Simulation summary

Task: estimate the rev-vdW-DF2//r2SCAN+rVV10 result for the etch step (*Cl)(*PCl)InCl2 → the surface without it + InCl3(g) (InCl3 leaving; once the site has reacted with 3 Cl2) on bare (110) facet of InP (1.47 nm² surface cell) (remark: not checked against measurements; it's only for a move to another site).
Answer: reaction energy to the adsorbed products, before desorption 0.00 eV

Task: estimate the rev-vdW-DF2 result for the reaction Ru(acac)2(CO)2* → Ru(acac)2(CO)* + CO* on Ru(10-15) (acac: acetylacetonate) (remark: this method puts whole depositions too far uphill).
Answer: reaction energy with each species adsorbed separately -2.26 eV